Calculated properties

Calculations on Zn at the Σ7 (21-30)[0001] symmetric tilt grain boundary in hcp Ru (one solute atom per 0.61 nm²) with PBEsol (remark: the same calculation in r2SCAN missed its lab check) yield a minimum segregation energy over all sites, relative to a substitutional site in bulk Ru (negative if bound) of -0.92 eV.